First-principles data

| Crystal | Space group | Case | Functional | Remark | Result |
|---|---|---|---|---|---|
| TiFeRhAl (111) surface | F-43m, cubic | terminated by Ti over Rh, from the bulk band edges | HSE | - | ionization energy 3.3 eV |
| hexagonal WSi2 | P6222 | Ga on Si's site | r²SCAN with HSE06 band edges | Its formation energy is below zero at every Fermi level, so either the crystal takes up this defect in bulk, or a competing phase that would limit it isn't listed | transition level above valence band (0/-1) 0.00 eV; transition level below conduction band (0/-1) 0.44 eV |
| CaCuN | P42/mmc, tetragonal | O_{N} center | r²SCAN with HSE06 band edges | further charges may be stable | transition level above valence band (+1/0) 1.37 eV; transition level below conduction band (+1/0) 0.01 eV |
| CaZrV2O8 | I-4m2, tetragonal | v_{O} center, site multiplicity 8, Wyckoff letter i, coordinates 0.32, 0, 0.06 | DD-RSH-CAM | further charges may be stable | transition level above valence band (+2/+1) 2.91 eV; transition level below conduction band (+2/+1) 2.44 eV; transition level above valence band (+1/0) 4.83 eV; transition level below conduction band (+1/0) 0.52 eV |
| BaCaIr2Si2 | P4mm, tetragonal | - | r²SCAN+rVV10 | - | volume 23 Å³ per atom |
| ZnBeTe2 | Pmn21, orthorhombic | Zn_{Te} center, 2a (0, 0.1, 0.38) | HSE | - | transition level above valence band (-1/-2) 2.01 eV; transition level below conduction band (-1/-2) 0.56 eV |
| Ba10Bi7Sb3O30 | P-1, triclinic | N_{O} center, 2i site at (0.37, 0.57, 0.12), under the growth conditions most favorable for the defect | r²SCAN with HSE06 band edges | - | formation energy with Fermi level at valence band top (charge -1) 5.14 eV |
| KCaP3O9 | P-6c2 | K migration by the interstitial mechanism, charge: 1, path: the easiest | HSE06 on a learned potential's paths | - | migration barrier 1.11 eV |
| Bi14Mo5O36 (100) surface | C2, monoclinic | terminated by O over BiO, from the bulk band edges | r²SCAN | - | electron affinity 3.8 eV |
| Cd(HF)(AsF6)2 | P21/c | H vacancy | r²SCAN with HSE06 band edges | - | unpaired electrons (charge +1) 0.00; unpaired electrons (charge 0) 1; unpaired electrons (charge -1) 0.00 |
| Y3Rh2Si3 (010) surface | Cmcm, orthorhombic | terminated by 2 Y over 2 Si | r²SCAN | - | outer atoms move out from slab middle (Y) -0.01 Å |
| spinel AgIn5S8 | - | Sr_{Ag} center | HSE | - | transition level above valence band (+1/0) 0.94 eV; transition level below conduction band (+1/0) 0.01 eV |
| In2SnO5 | Cmcm, orthorhombic | V_{O} center, at (0, 0.05, 0.12), Wyckoff 8f, defect E_form minimized over allowed chemical potentials | r²SCAN with HSE06 band edges | - | formation energy with Fermi level at valence band top (charge +2) -3.65 eV |
| SrGa2O4 (strontium gallate) | P21, monoclinic | F_{O} center, Wyckoff site 2a, (x, y, z) = (0.09, 0.48, 0.73), atomic chemical potentials minimizing the defect formation energy | r²SCAN with HSE06 band edges | further charges may be stable | formation energy with Fermi level at valence band top (charge +1) -2.25 eV; formation energy with Fermi level at valence band top (charge -1) 6.33 eV |
| 2H-CuScO2 | P63/mmc | Sc on Cu's site | r²SCAN with HSE06 band edges | further charges may be stable | zero phonon line (hole capture at charge +1) 2.03 eV; relaxation energy (hole capture at charge +1) 0.47 eV; mean phonon energy (hole capture at charge +1) 68 meV; lower bound on the Huang Rhys factor (hole capture at charge +1) 6.9; classical barrier to nonradiative capture (hole capture at charge +1) 1.31 eV; emission peak if radiative (hole capture at charge +1) 1.56 eV |
| wurtz-stannite Li2CdSiS4 | - | H_{i} center | HSE | - | transition level above valence band (+1/-1) 2.62 eV; transition level below conduction band (+1/-1) 1.25 eV |